Simulation summary

* Zr2Te (space group Pnma), at 300 K: r2SCAN (remark: metallic, and in good metals electrons carry most of the heat; the lattice part leaves out scattering by electrons, so may be too high) a-axis phonon thermal conductivity κph 3.1 W m-1 K-1, κ_lat (b axis) 5.7 W m-1 K-1, lattice part of the thermal conductivity along c 3.8 W m-1 K-1
* AlMoO4 (space group Cmmm), at 600 K: r2SCAN+U a-axis phonon thermal conductivity κph 10 W m-1 K-1, κ_lat (b axis) 8.2 W m-1 K-1, lattice part of the thermal conductivity along c 11 W m-1 K-1
* ErAsTe (space group Pnma), at 600 K: r2SCAN phonon thermal conductivity (κph) 2.1 W m-1 K-1, phonon thermal conductivity of the isotopically pure crystal 2.1 W m-1 K-1, polycrystalline lattice thermal conductivity (100 nm grain size) 1.7 W m-1 K-1, thermal diffusivity α (lattice only) 1.3 mm²/s, isochoric heat capacity per unit volume 1.66 MJ/(m³ K), heat-capacity-weighted anharmonic phonon linewidth as a percentage of frequency 2.2
* Mg2SiSe4 (space group I-42m), at 600 K: r2SCAN+rVV10 phonon thermal conductivity (κph) 2.0 W m-1 K-1, phonon thermal conductivity of the isotopically pure crystal 2.1 W m-1 K-1, polycrystalline lattice thermal conductivity (100 nm grain size) 1.6 W m-1 K-1, thermal diffusivity α (lattice only) 1.3 mm²/s, isochoric heat capacity per unit volume 1.52 MJ/(m³ K), heat-capacity-weighted anharmonic phonon linewidth as a percentage of frequency 3.0
* LiNbO3-type LiOsO3, at 600 K: r2SCAN a-axis phonon thermal conductivity κph 7.0 W m-1 K-1, κ_lat (b axis) 7.0 W m-1 K-1, lattice part of the thermal conductivity along c 9.6 W m-1 K-1
* Al2GeS (space group I-42d), at 600 K: r2SCAN a-axis phonon thermal conductivity κph 7.3 W m-1 K-1, κ_lat (b axis) 7.3 W m-1 K-1, lattice part of the thermal conductivity along c 8.0 W m-1 K-1
* Zn2SnSe4 (space group I-4), at 300 K: r2SCAN+rVV10 phonon thermal conductivity (κph) 6.2 W m-1 K-1, phonon thermal conductivity of the isotopically pure crystal 6.4 W m-1 K-1, polycrystalline lattice thermal conductivity (100 nm grain size) 3.5 W m-1 K-1, thermal diffusivity α (lattice only) 4.0 mm²/s, isochoric heat capacity per unit volume 1.57 MJ/(m³ K), heat-capacity-weighted anharmonic phonon linewidth as a percentage of frequency 0.92
* CuSeO4 (space group P21/m), at 300 K: r2SCAN phonon thermal conductivity (κph) 3.4 W m-1 K-1, phonon thermal conductivity of the isotopically pure crystal 3.4 W m-1 K-1, polycrystalline lattice thermal conductivity (100 nm grain size) 2.8 W m-1 K-1, thermal diffusivity α (lattice only) 1.4 mm²/s, isochoric heat capacity per unit volume 2.51 MJ/(m³ K), heat-capacity-weighted anharmonic phonon linewidth as a percentage of frequency 2.7
* BaSi2P2 (space group P42mc), at 600 K: r2SCAN phonon thermal conductivity (κph) 1.7 W m-1 K-1, phonon thermal conductivity of the isotopically pure crystal 1.7 W m-1 K-1, polycrystalline lattice thermal conductivity (100 nm grain size) 1.1 W m-1 K-1, thermal diffusivity α (lattice only) 0.98 mm²/s, isochoric heat capacity per unit volume 1.69 MJ/(m³ K), heat-capacity-weighted anharmonic phonon linewidth as a percentage of frequency 2.7
* MnIn2Se3S (space group P1), at 300 K: r2SCAN+rVV10 phonon thermal conductivity (κph) 4.3 W m-1 K-1, phonon thermal conductivity of the isotopically pure crystal 4.4 W m-1 K-1, polycrystalline lattice thermal conductivity (100 nm grain size) 2.4 W m-1 K-1, thermal diffusivity α (lattice only) 3.0 mm²/s, isochoric heat capacity per unit volume 1.46 MJ/(m³ K), heat-capacity-weighted anharmonic phonon linewidth as a percentage of frequency 1.4
* MgGaMoO4 (space group Imma), at 600 K: r2SCAN+U a-axis phonon thermal conductivity κph 14 W m-1 K-1, κ_lat (b axis) 14 W m-1 K-1, lattice part of the thermal conductivity along c 12 W m-1 K-1
* ordered Ba0.5Sr0.5As2 (space group Pm), at 600 K: r2SCAN+rVV10 (remark: metallic, and in good metals electrons carry most of the heat; the lattice part leaves out scattering by electrons, so may be too high) phonon thermal conductivity (κph) 1.3 W m-1 K-1, phonon thermal conductivity of the isotopically pure crystal 1.3 W m-1 K-1, polycrystalline lattice thermal conductivity (100 nm grain size) 1.1 W m-1 K-1, thermal diffusivity α (lattice only) 0.83 mm²/s, isochoric heat capacity per unit volume 1.52 MJ/(m³ K), heat-capacity-weighted anharmonic phonon linewidth as a percentage of frequency 4.3
* IrSb3S6 (space group P21/m), at 300 K: r2SCAN+rVV10 a-axis phonon thermal conductivity κph 0.82 W m-1 K-1, κ_lat (b axis) 5.7 W m-1 K-1, lattice part of the thermal conductivity along c 0.52 W m-1 K-1
* ZnBeSe2 (space group Cm), at 600 K: r2SCAN a-axis phonon thermal conductivity κph 6.8 W m-1 K-1, κ_lat (b axis) 8.5 W m-1 K-1, lattice part of the thermal conductivity along c 6.7 W m-1 K-1
* SrHfN2 (space group P4/nmm), at 600 K: r2SCAN phonon thermal conductivity (κph) 3.2 W m-1 K-1, phonon thermal conductivity of the isotopically pure crystal 3.2 W m-1 K-1, polycrystalline lattice thermal conductivity (100 nm grain size) 2.8 W m-1 K-1, thermal diffusivity α (lattice only) 1.4 mm²/s, isochoric heat capacity per unit volume 2.34 MJ/(m³ K), heat-capacity-weighted anharmonic phonon linewidth as a percentage of frequency 5.2
* AlSe (space group C2/m), at 600 K: r2SCAN+rVV10 a-axis phonon thermal conductivity κph 1.1 W m-1 K-1, κ_lat (b axis) 7.0 W m-1 K-1, lattice part of the thermal conductivity along c 1.4 W m-1 K-1